DFT results

r²SCAN ΔSCF on r²SCAN+rVV10 geometries predicts that a C atom (in C5HF6O2; bonded to O and 2 C; one of 2 alike) of reacted hexafluoroacetylacetone (enol) (split into C5HF6O2 (on Hf) and H (on O)) on hydroxylated m-HfO$_{2}$(-111) slab with 2.3 singly coordinated and 2.3 bridge-bonded OH groups per nm² of surface (coverage 0.76 per nm²) (remark: not checked against measurements; other products may be lower; less sure, as electrons probably drifted into a level that the hole pulls down) has a core-level C 1s binding-energy shift (relative to C bonded to O and 2 C in gaseous Hhfac, a mean over 2 such atoms) of -1.58 eV and a final-state (screening) part of the C 1s shift (relative to C bonded to O and 2 C in gaseous Hhfac, a mean over 2 such atoms) of -1.43 eV.

PBEsol ΔSCF on r²SCAN+rVV10 geometries predicts that a C atom (in C9H23HfN3; bonded to 3 H and N; C-N 1.45 Å; one of 2 alike) of the adsorbed product of the step O-Hf(NEtMe)3* + H → O-Hf(NEtMe)2(NMeCHMe)* + H2 (earlier: Hf(NEtMe)4 binds at O-H and loses NEtMe as HNEtMe) on α-cristobalite SiO2(101) with 4.9 single silanols per nm² (coverage 0.61 per nm²) (remark: not checked against measurements; the product may have lower forms) has a C 1s core-level shift (CLS) vs. C bonded to 3 H and N in gas-phase TEMAH, averaged over 4 such atoms of -0.19 eV.

PBEsol ΔSCF on r²SCAN+rVV10 geometries gives a C atom (in a molecule with no bond to the surface; bonded to 3 C and Ru; one of 3 alike) of intact adsorbed (2,4-dimethylpentadienyl)(ethylcyclopentadienyl)ruthenium on amorphous Al$_{2}$O$_{3}$ with a surface OH density of 7.2 nm⁻² (coverage 0.90 per nm²) (remark: not checked against measurements; one small patch, and a learned potential made the glass; the surface is metastable, as it has a lower form) a core-level C 1s binding-energy shift (relative to C bonded to 3 C and Ru in gaseous Ru(EtCp)(dmpd), a mean over 3 such atoms) of -0.37 eV.